Calculations on Si substituting for one Rh atom at a depth of 3.7 Å in Rh(100) with rev-vdW-DF2 yield a height of the silicon atom over the uppermost atoms of the pristine surface of -3.76 Å, a distance of Si from the ideal lattice position of 0.02 Å, a nearest-neighbor Si–Rh distance of 2.67 Å, a q<sub>Bader</sub>(Si) of 0.63 e and a largest atomic displacement in the host lattice of 0.04 Å.
Calculations on an In atom (bonded to 5 O; 3.42 Å from the defect) at an O vacancy holding one H (charge -1; as H on metal; the missing O was bonded to 1 In, 1 Ga and 1 Zn; nearest metals In at 1.9 Å, Ga at 2.1 Å, Zn at 2.1 Å, Ga at 2.8 Å and Ga at 3.2 Å) in InGaZnO<sub>4</sub> (amorphous) with HSE06 on r2SCAN geometries (remark: such values missed their lab check, which had only other elements; a learned potential made the glass; it may ionize in a larger cell; metals trap two of the electrons, and in HSE06 such forms are almost never as stable as charge +1; the sign means little, as η is near 1) yield a C_Q (e²qQ/h) of ¹¹⁵In of 120 MHz.
Calculations on the reaction [C5H7O2]* + RuCpEt(CO)2 → [C5H7O2]Ru(C5H5)Et(CO)* + CO (RuCpEt(CO)2 = dicarbonyl(cyclopentadienyl)(ethyl)ruthenium) at a full inhibitor layer of acetylacetone (enol) (bound by Hacac + NH2* → C5H7O2* + NH3; 3.4 per nm²) on amorphous Si<sub>3</sub>N<sub>4</sub> surface with 4.3 NH<sub>2</sub> nm⁻² and 4.3 NH nm⁻² (1.16 nm² cell) with r2SCAN+rVV10 (remark: not checked against measurements; its edge-sharing tetrahedra may be unusually reactive; one patch of a glass that a learned potential made; the slab has a lower form) yield an energy change of reaction from isolated reactants to adsorbed products of 1.22 eV and a ΔE<sub>r</sub> for non-interacting reactants going to non-interacting products of 1.23 eV.
With DFT-r2SCAN, we obtain for bcc W(110) under a thin melt-quenched Ta layer (layer of 28 atoms per nm², mean of 2 samples, 114 Å² surface cell) (remark: a learned potential made the layer; the samples are probably one ordered structure) an average W-Ta bonding distance, added atoms to substrate atoms of 3.01 Å.
Calculations on a vacancy–Li defect pair (V<sub>Si</sub>–Li<sub>i</sub>) in diamond cubic Si (Fd-3m) (net spin 2 μB at charge +1 and 3 μB at charge 0) with HISS + one-dimensional multiphonon theory with HSE06 coupling (remark: the spin is unsure; such values missed their lab check badly, and real capture can be far faster) yield a direct nonradiative multiphonon hole capture cross section at room temperature, initial charge state 0 of 1.9e-15 cm².
With HSE06 on r2SCAN geometries, we obtain for an In atom (bonded to 5 O and 1 H; to 5 O without the defect; 2.28 Å from the defect) at an O vacancy holding two H (charge 0; as two H on metals; the missing O was bonded to 3 In and 1 Zn; nearest metals In at 2.0 Å, In at 2.2 Å, In at 2.3 Å, Zn at 3.1 Å and Ga at 3.6 Å) in amorphous indium gallium zinc oxide with an atomic ratio of In:Ga:Zn = 2:1:1 (remark: such values missed their lab check, which had only other elements; a learned potential made the glass) a C_Q (e²qQ/h) of ¹¹⁵In of 228 MHz.
With DFT-r2SCAN, we obtain for Sn on Al's site in wurtzite AlN (P63mc) (charge -1) a smallest eigenvalue of the on-site force-constant matrix of Sn of 15.1 eV/Å², an on-site IFC of Sn (intermediate axis) of 15.1 eV/Å² and an on-site force constant of Sn along the stiffest direction of 15.3 eV/Å².
With DD-r2SCAN, we obtain for an O–vacancy defect pair (O<sub>N</sub>–V<sub>Ga</sub>) in hexagonal GaN (in its lowest form at each charge) (remark: the spin is unsure; not checked against measurements) a minimum principal component of the elastic dipole tensor for q = 0 (positive = expansive) of 1.7 eV, an intermediate eigenvalue of the elastic dipole tensor in charge state 0 (positive for lattice expansion) of 1.8 eV and a maximum eigenvalue of the elastic dipole tensor P<sub>ij</sub> for q = 0 (positive = expansive) of 5.5 eV.
With PBE0-D3(BJ)//ωB97X-D3(BJ), we obtain for gaseous Ru(C2H4)(CO)4 (name: tetracarbonyl(ethylene)ruthenium) (remark: not checked against measurements) a vertical ionization energy of 8.38 eV, an adiabatic ionisation potential (AIP) of 7.52 eV, an adiabatic electron affinity of 0.67 eV and a first VDE of the corresponding monoanion of 1.85 eV.
With rev-vdW-DF2//r2SCAN+rVV10, we obtain for the reaction In* + F* + H2(g) → InH* + HF(g) at a top In atom (originally bonded to 3 O and 3 F) on bixbyite-structure In<sub>2</sub>O<sub>3</sub>(111) fluorinated to 3.4 F per nm² (1.78 nm² cell) (remark: not checked against measurements; a state may be metastable) a ligand-uptake reaction energy of 1.45 eV.
With r2SCAN-D4//ωB97X-D3(BJ), we obtain for dissociative electron ionisation of isolated Ta(SH)<sub>5</sub> (products: Ta(SH)<sub>4</sub>, SH⁺, 2 e⁻) (remark: not checked against measurements) a thermochemical reaction threshold ΔE(0 K) of 12.92 eV.
With ωB97M-V/SMD//B3LYP-D4, we obtain for the first TS in the Ga-O bond-breaking reaction of HF<sub>2</sub>⁻(aq) with the Ga<sub>2</sub>O<sub>3</sub> model cluster Ga(OH)<sub>2</sub>(H<sub>2</sub>O)-OGa(OH)<sub>2</sub>(H<sub>2</sub>O) (3 further explicit waters, etchant at 1 mol/L, a path on which the metal first binds the new group; at this point: Ga-F forms and H transfer) a Wiberg bond order (WBO) of the gallium–oxygen bond to the leaving group of 0.50, a net atomic charge of the gallium centre from intrinsic atomic orbitals of 1.36 e, an IAO charge on the leaving O of -0.83 e and a Wiberg bond index of the forming Ga–F bond of 0.10.